DFT results

When Ba2ZrTiSe6 (P-3m1) (at 1.5 GPa) is calculated with SevenNet-0 (machine-learned potential), the average volume per atom is 26.8 Å^3/atom.
When CsAgF2 (P4/mmm) is calculated with HSE06@PBE, the computed VBM–CBM gap is 3.46 eV.
When MgO<sub>4</sub>ScY (No. 39) (12 GPa) is calculated with SevenNet-0 (machine-learned potential), the average volume per atom is 11.2 Å^3/atom.
When Co<sub>3</sub>Mn<sub>9</sub>P<sub>7</sub>Sc<sub>2</sub> (No. 6) is calculated with DFT (PBE), the computed k-mesh bandgap (can be wider than the actual bandgap, values under 0.1 eV given as 0) is 0.00 eV.
When AuFeMn<sub>2</sub>O<sub>6</sub> (No. 146) is calculated with DFT (r2SCAN), the largest single-site spin moment (m<sub>max</sub>) is 3.683 μB.
We ran DFT (LDA) on O<sub>3</sub>PbZr (No. 38) and found that its computed minimum direct band gap is 2.826 eV.
When a two-dimensional (2D) nanosheet of MoSSe (uniaxial strain ε<sub>xx</sub> = +2.4%, x ∥ shortest lattice vector) is calculated with DFT (PBE), the strain energy E<sub>s</sub> is 5.489 meV atom⁻¹ and the uniaxial stress as force per unit width (positive for tension) is 2.444 N/m.
When a two-dimensional (2D) nanosheet of CdI<sub>2</sub> is calculated with DFT (r2SCAN), the conduction band minimum below the vacuum level is 3.77 eV.
We ran DFT (PBEsol) on LaPt<sub>3</sub>Zn<sub>2</sub> (No. 65) (under uniaxial strain of -0.8% in the [010] direction) and found that its average volume per atom is 17.7 Å^3/atom.
When pyrophanite (MnTiO3) (R-3) (+2% uniaxial strain along [0001], other dimensions held) is calculated with DFT (PBEsol) (remark: doubtful), the effective mass of electrons is 2.31 mₑ.
When a two-dimensional (2D) nanosheet of CuInTe<sub>2</sub> is calculated with DFT (PBE), the computed minimum direct band gap is 0.659 eV.
We ran DFT (PBEsol) on InN<sub>3</sub>Sc<sub>2</sub> (No. 164) (+2% biaxial strain parallel to (10-10)) (remark: doubtful) and found that its effective mass of electrons is 0.50 mₑ.
When Mn2Au (Cmcm) is calculated with DFT (r2SCAN), the net spin moment is 0.00 μ_B/atom.
We ran MACE-MPA-0 (machine-learned potential) on Nb<sub>5</sub>P<sub>6</sub>Ta (No. 174) and found that its average volume per atom is 17.9 Å^3/atom.
We ran DFT (PBE) on ordered Ta<sub>0.5</sub>Nb<sub>0.5</sub>W (No. 216) (3 GPa) and found that its density of electronic states g(E) within roughly 0.2 eV on either side of the Fermi level is 0.686 states/eV per atom and its Fermi velocity averaged over the Fermi surface is 6.925 10⁵ m/s.
We ran GFN1-xTB (tight binding) on PbSi3C2Ge2 (P3m1) and found that its elastic stiffness c33 is 202.1 GPa, its elastic stiffness c44 is 32.32 GPa, its Hill-averaged Poisson ratio is 0.318, its polycrystalline longitudinal sound velocity is 5.309 km/s, its transverse elastic wave velocity in the polycrystal is 2.743 km/s and its θ<sub>D</sub> from the mean sound velocity is 346.5 K.
We ran PBEsol+D3(BJ)-ATM on PtSSe<sub>3</sub>V (No. 156) and found that its average volume per atom is 18.5 Å^3/atom.
We ran PET-OMat-S (machine-learned potential) on Cs4PdNiBi4 (C2/m) and found that its lowest optical-branch frequency at the BZ center (negative for an imaginary mode) is 21.20 cm^-1.
When Br<sub>2</sub>CrO<sub>2</sub>Ti (No. 25) (at the lattice parameters of TiCrO<sub>2</sub>Cl<sub>2</sub>) is calculated with r2SCAN+rVV10, the density of electronic states g(E) within roughly 0.2 eV on either side of the Fermi level is 0.416 states/eV per atom, the near-E<sub>F</sub> spin polarization is 100 % and the largest single-site spin moment (m<sub>max</sub>) is 2.571 μB.
We ran PET-OMat-S (machine-learned potential) on Cu2AgIn (F-43m) (remark: without LO-TO splitting) and found that its top zone-centre optical mode is 164 cm^-1.
We ran SCAN on C<sub>3</sub>Pb (No. 115) and found that its formation enthalpy is 1.63 eV/atom.
We ran PBE+U on Li<sub>4</sub>Ni<sub>3</sub>O<sub>8</sub>Ti (No. 12) and found that its lattice constant a is 10.18 Å, its b-axis lattice constant is 5.827 Å, its length of lattice vector c is 5.867 Å and its conventional unit cell angle β is 124.7 °.
We ran PBE+U on CoCrGeO<sub>4</sub> (No. 62) and found that its net spin moment is 0.00 μ_B/atom.
We ran DFT (PBE) on S<sub>2</sub>SeZn<sub>3</sub> (No. 21) and found that its maximum first-shell S–neighbour separation r<sub>max</sub> is 2.414 Å.
When ordered KO<sub>3</sub>Br<sub>0.5</sub>Cl<sub>0.5</sub> (No. 8) is calculated with DFT (PBEsol), the harmonic mean of the directional hole effective masses is 1.701 mₑ.
We ran vdW-DF-cx on LaYAl2O6 (P4/mmm) (+0.75% shear strain between [110] and [001]) and found that its effective mass of electrons is 0.50 mₑ.
We ran LDA (VWN) on PtS<sub>4</sub>Sn (No. 12) (+3% biaxial strain parallel to (001)) and found that its effective mass of electrons is 0.42 mₑ.
We ran optB88-vdW on 3R-MoTe<sub>2</sub> (1 GPa) (remark: doubtful: it includes the strain energy of another functional's geometry) and found that its enthalpy referenced to the 2H polymorph with trigonal prismatic coordination is 3.33 meV atom⁻¹.
When MnCoPd3Ni3 (Pmm2) is calculated with PW91, the density of electronic states g(E) within roughly 0.2 eV on either side of the Fermi level is 1.087 states/eV per atom, the near-E<sub>F</sub> spin polarization is -69.72 % and the largest single-site spin moment (m<sub>max</sub>) is 3.740 μB.
When AlZn (No. 166) is calculated with PBE+D3, the average volume per atom is 15.2 Å^3/atom.
We ran DFT (r2SCAN) on a two-dimensional (2D) nanosheet of ordered VS<sub>1.5</sub>Se<sub>0.5</sub> (at the lattice parameters of Mo<sub>2</sub>S<sub>3</sub>Se) (remark: doubtful) and found that its conduction band minimum below the vacuum level is 5.46 eV.
We ran DFT (LDA) on PbSnTe2 (P4/mmm) (+0.75% uniaxial strain along [100]) and found that its computed VBM–CBM gap is 0.00 eV.